Simulation summary

c-silicon, Au-F pair (Au_{Si}–F_{i}), charge -1, spin 1/2, about Cs symmetry, nucleus: Au with 3 Si at 2.34 to 2.43 Å and 1 F at 2.47 Å, part of the defect, 2.43 Å from the atom with the most spin by DD-PBE0 on HSE06 geometries (remark: transition-metal guests' couplings missed their lab check; sensitive to the k-mesh; the orbital term is left out, and may be large) -> ¹⁹⁷Au isotropic hyperfine coupling constant -29.2 MHz, axial hyperfine constant b of the ¹⁹⁷Au nucleus (where A∥ = a + 2b) 16.4 MHz
m-hafnia, Au incorporated on the Hf sublattice (AuHf), charge 0, spin 1/2, about C1 symmetry, nucleus: Au with 4 O at 1.94 to 2.01 Å, part of the defect, 3.01 Å from the atom with the most spin by PBEsol on HSE06 geometries (remark: transition-metal guests' couplings missed their lab check; this charge is never the stable one) -> ¹⁹⁷Au isotropic hyperfine coupling constant 12.7 MHz, axial hyperfine constant b of the ¹⁹⁷Au nucleus (where A∥ = a + 2b) 0.79 MHz